Simulation summary

[r2SCAN] FeSO4 (Pmn21), (100) surface, 5.9 Å film (remark: not the ground state): electron affinity = 4.15 eV
[vdW-DF3-opt2] triclinic Hf₄ZrSc₃Al₁₂ (P1): electronic density of states near the Fermi level (within about 0.4 eV) = 0.659 states/eV per atom
[PBEsol] rhombohedral Mn₃GeC (R3̄m), Sb incorporated on the Ge sublattice (Sb_Ge), 1 in 7: electronic density of states near the Fermi level (within about 0.4 eV) = 0.740 states/eV per atom, spin polarization ratio near the Fermi energy = -28.31 %, net μ_spin per cell = 18.79 μ_B, maximum local spin moment = 0.883 μ_B
[r²SCAN+rVV10] cubic MgNbRuAl (F4̄3m) (remark: doubtful): harmonic average of the effective mass of holes over crystal directions = 0.583 mₑ